compound & space group & case & theory & result \\
\hline
Ti5Pt3 & Cmmm & Pd substituting for Pt (next to 4 Pt and 8 Ti), 1 in 12 & MACE-MPA-0 (machine-learned potential) & substitutional energy 0.77 eV \\
La2Pd3AlSi4 & P-4m2 & neutral H interstitial, 40-atom cell & r2SCAN+SOC & DOS within ~0.4 eV of E_F 0.306 states/eV per atom \\
Fe2CuAl3 & - & (110)-oriented film, about 8 Å thick & GGA-PBEsol & work function Φ 4.78 eV \\
CaCu2Zn2 & I4/mmm & neutral Cu vacancy (V_Cu) (6-fold site), 30-atom cell & vdW-DF2 & DOS within ~0.4 eV of E_F 0.464 states/eV per atom \\